Simulation summary

monoclinic ZrO2, V(O)–Cl(O), charge +2, spin 1/2, on the O site with 3 Zr at a mean 2.09 Å and the O site with 3 Zr at a mean 2.09 Å, about C1 symmetry, nucleus: Zr with 5 O at 2.02 to 2.14 Å and 1 Cl at 2.43 Å, 3.61 Å from the atom with the most spin by HSE (remark: hardly checked against measurements for such a metal; much of the isotropic part may be the PAW potential's error; the isotropic part is numerically unsure by about 3 MHz; the orbital term is left out, and may be large; the isotropic part lacks core polarization) => isotropic ⁹¹Zr hyperfine coupling a -2.99 MHz